DFT results

According to PET-OMAD, Reuss's bound at 300 K, on a structure that the potential relaxed and DFT didn't, Ru7Sc4Ge6 (space group Im-3m) has a MLIP-predicted bulk modulus (Reuss average) at 300 K of 159.9 GPa.
According to a learned potential, Reuss's bound at 300 K, on a structure that the potential relaxed and DFT didn't, RuNi2MgB2 (space group P6222) has a MLIP-predicted bulk modulus (Reuss average) at 300 K of 186.8 GPa.
According to a learned potential, Reuss's bound at 300 K, on a structure that the potential relaxed and DFT didn't, Pd3La2Ge5 (space group Ibam) has a MLIP-predicted bulk modulus (Reuss average) at 300 K of 109.3 GPa.
According to a learned potential, Reuss's bound at 300 K, on a structure that the potential relaxed and DFT didn't, NaPdSn (space group Pnma) has a MLIP-predicted bulk modulus (Reuss average) at 300 K of 58.4 GPa.
According to a learned potential, Reuss's bound at 300 K, on a structure that the potential relaxed and DFT didn't, Ga4Ni3Si3 (space group Im-3m) has a MLIP-predicted bulk modulus (Reuss average) at 300 K of 114.2 GPa.
According to a learned potential, Reuss's bound at 300 K, on a structure that the potential relaxed and DFT didn't, Ir2Mg (space group P63/mmc) has a MLIP-predicted bulk modulus (Reuss average) at 300 K of 207.2 GPa.
At the a learned potential, Reuss's bound at 300 K, on a structure that the potential relaxed and DFT didn't level, Pd7Yb4Ge6 (space group Im-3m) shows a MLIP-predicted bulk modulus (Reuss average) at 300 K of 101.6 GPa.
At the a learned potential, Reuss's bound at 300 K, on a structure that the potential relaxed and DFT didn't level, Ni2PrAs2 (space group P4/nmm) shows a MLIP-predicted bulk modulus (Reuss average) at 300 K of 123.2 GPa.
According to a learned potential, Reuss's bound at 300 K, on a structure that the potential relaxed and DFT didn't, Ga5Zn2Au4Ca3 (space group Immm) has a MLIP-predicted bulk modulus (Reuss average) at 300 K of 73 GPa.
According to PET-OMAD, Reuss's bound at 300 K (on a structure that the potential relaxed and DFT didn't), Ti3MgON3 (space group P4/mmm) has a MLIP-predicted bulk modulus (Reuss average) at 300 K of 210 GPa.
At the a learned potential, Reuss's bound at 300 K, on a structure that the potential relaxed and DFT didn't level, Zr5Sn3B (space group P63/mcm) shows a MLIP-predicted bulk modulus (Reuss average) at 300 K of 119.4 GPa.
At the PET-OMAD, Reuss's bound at 300 K (on a structure that the potential relaxed and DFT didn't) level, Zr2BN (space group Cmcm) shows a MLIP-predicted bulk modulus (Reuss average) at 300 K of 183 GPa.
According to PET-OMat, Reuss's bound at 300 K, on a structure that the potential relaxed and DFT didn't, Dy2Cu2As (space group P63/mmc) has a MLIP-predicted bulk modulus (Reuss average) at 300 K of 74.8 GPa.
According to a learned potential, Reuss's bound at 300 K, on a structure that the potential relaxed and DFT didn't, CuIr4Mg2SiB2 (space group P4/mbm) has a MLIP-predicted bulk modulus (Reuss average) at 300 K of 214 GPa.
At the a learned potential, Reuss's bound at 300 K, on a structure that the potential relaxed and DFT didn't level, Cd4BaAs12 (space group Im-3) shows a MLIP-predicted bulk modulus (Reuss average) at 300 K of 58.9 GPa.
At the a learned potential, Reuss's bound at 300 K, on a structure that the potential relaxed and DFT didn't level, Pr2MgAu5Cd2 (space group R-3m) shows a MLIP-predicted bulk modulus (Reuss average) at 300 K of 88.1 GPa.